Crystal  Space group  Functional  Compression modulus [GPa]
pyrochlore Ir2Pb2O7  -  r²SCAN  173
Pa3GeSe2  Immm  r²SCAN+D4  120
VTi2N3  P63/mmc, hexagonal  r²SCAN  264
Zn3AgCa4  Pmm2, orthorhombic  r²SCAN  36
MoMg2O4  Fd-3m, cubic  r²SCAN+U  163
Sr4Ag3As4  P63/mmc  r²SCAN  50
BeHgO2  P21, monoclinic  r²SCAN+rVV10  75
PdBi3Y12Se8  C2/m, monoclinic  r²SCAN+rVV10  73
Nb2MgO6  P3, trigonal  r²SCAN  137
MoAs23Te12Se24  P1, triclinic  r²SCAN+rVV10  27
Zn3Ge5Re4O6N10  R3m  r²SCAN  250
CsC5  C2/m, monoclinic  r²SCAN+rVV10  126
AgCu2SbS4  I-42m  r²SCAN+rVV10  73
Ti2SnO6  I41/amd  r²SCAN+rVV10  193
WTa2SnAlLiO12  P-421m, tetragonal  r²SCAN  156
CaY2Ir2GeSi2  Cmcm  r²SCAN  105